First-principles data

Compound & Space group & Functional & Result \\
\hline
hexagonal Au$_6$Sr$_2$Ge$_3$ & No. 189 & r²SCAN & unscreened plasma energy of free electrons 3.84 eV; least unscreened plasma energy over polarisations 3.15 eV; lowest plasmon 12.07 eV; plasmonic quality −ε1/ε2 at 633 nm 0.32; sunlight absorbed by an opaque piece 40 %; daylight through a 10 nm film 31 % \\
hexagonal TaTiGeC & No. 187 & r²SCAN & unscreened plasma energy of free electrons 5.02 eV; least unscreened plasma energy over polarisations 3.64 eV; lowest plasmon 21.34 eV; sunlight absorbed by an opaque piece 43 %; daylight through a 10 nm film 29 %; width of hyperbolic range 0.00 eV \\
orthorhombic TaTi$_2$C$_3$ & No. 62 & r²SCAN & unscreened plasma energy of free electrons 5.28 eV; least unscreened plasma energy over polarisations 5.11 eV; lowest plasmon 23.35 eV; sunlight absorbed by an opaque piece 50 %; daylight through a 10 nm film 35 %; width of hyperbolic range 0.00 eV \\
tetragonal In$_4$Sc$_4$Y$_5$ & No. 87 & r²SCAN & unscreened plasma energy of free electrons 1.70 eV; least unscreened plasma energy over polarisations 1.54 eV; lowest plasmon 12.43 eV; plasmonic quality −ε1/ε2 at 633 nm 0.35; sunlight absorbed by an opaque piece 44 %; daylight through a 10 nm film 35 % \\
cubic PdRhMnSc & No. 216 & r²SCAN & unscreened plasma energy of free electrons 4.60 eV; lowest plasmon 9.68 eV; plasmonic quality −ε1/ε2 at 633 nm 0.31; sunlight absorbed by an opaque piece 42 %; daylight through a 10 nm film 37 %; mean interband ε2 from 800 to 2500 nm 36 \\
tetragonal Ga$_2$AgY$_3$ & No. 123 & r²SCAN & unscreened plasma energy of free electrons 3.18 eV; least unscreened plasma energy over polarisations 2.69 eV; lowest plasmon 12.94 eV; plasmonic quality −ε1/ε2 at 633 nm 0.08; sunlight absorbed by an opaque piece 41 %; daylight through a 10 nm film 20 % \\
YRh3Ge2 & Imma & r²SCAN & unscreened plasma energy of free electrons 2.41 eV; least unscreened plasma energy over polarisations 1.50 eV; lowest plasmon 18.20 eV; plasmonic quality −ε1/ε2 at 633 nm 0.18; sunlight absorbed by an opaque piece 44 %; daylight through a 10 nm film 29 % \\
SrPdSb & P-6m2 & r²SCAN+rVV10 & unscreened plasma energy of free electrons 4.72 eV; least unscreened plasma energy over polarisations 3.03 eV; lowest plasmon 1.65 eV; interband onset 0.56 eV; width of clear window above plasmon 0.00 eV; sunlight absorbed by an opaque piece 50 % \\